compound & space group & case & functional & plasma frequency of the Drude term [eV] \\
\hline
Ti2CS & P63/mmc & - & r²SCAN, from the optical spectrum & 2.73 \\
Sc2Zr3N4 & P-3m1 & wavelength: 633, thickness: 10 & PBEsol, from the optical spectrum & 2.60 \\
Heusler Pd2MnAl & Fm-3m & - & r²SCAN, from the optical spectrum & 7.38 \\
Y3Ni6Zn2 & Im-3m & - & r²SCAN, from the optical spectrum & 2.29 \\
Ta3WB4 & Amm2 & - & r²SCAN, from the optical spectrum & 5.46 \\
MnCoP & Pnma & - & r²SCAN, from the optical spectrum & 2.14 \\
Sc4TiN5 & I4/m & - & r²SCAN, from the optical spectrum & 4.03 \\
CrPt5 & Cmmm & - & r²SCAN+rVV10, from the optical spectrum & 4.68 \\
HgSbP & P3m1 & - & r²SCAN, from the optical spectrum & 5.22 \\
NiSbO4 & Cmmm & - & r²SCAN, from the optical spectrum & 2.33 \\
Ti3Ge & I-4 & - & r²SCAN, from the optical spectrum & 1.49 \\
KSmB12 & Fm-3m & - & r²SCAN, from the optical spectrum & 1.88 \\
NiAuBi2 & P-3m1 & - & r²SCAN+rVV10, from the optical spectrum & 5.78 \\
V6O13 (hexavanadium tridecaoxide) & Fmmm & - & r²SCAN, from the optical spectrum & 1.48 \\
Cu2TeSe2 & C2/m & - & r²SCAN+rVV10, from the optical spectrum & 4.36 \\
Sc3P & Pnma & - & r²SCAN+rVV10, from the optical spectrum & 1.19 \\